Simulation summary

## WRuIrCu [Pmmm]
WC results
electronic density of states near the Fermi level (within about 0.2 eV): 0.556 states/eV per atom
average Fermi velocity: 3.572 10⁵ m/s

## Al3 In2 P4 Sb1 [Cm, #8]
r2SCAN meta-GGA results
remark: doubtful
hole eff. mass (directional harmonic avg.): 0.275 m_e

## Zr3Pd4As4 [I-42m]
rev-vdW-DF2 results
calculated energy gap: 0.61 eV

## Hg4 Mg1 S5 Se1 Zn1 [Cm, #8]
LAK results
remark: doubtful: it includes the strain energy of another functional's geometry
E_f: -0.47 eV/atom